Simulation summary

Within r²SCAN, SrNi3Zn6 (R3m) is found to have a ΔEf of -0.15 eV atom⁻¹.